First-principles data

With PET-MAD-S 1.6 (machine-learned potential), we obtain for ordered Rb$_{0.75}$K$_{0.25}$Cl$_2$ (P1, no. 1) a polycrystalline transverse sound velocity of 1.407 km/s and a Debye characteristic temperature from elastic data of 143.7 K.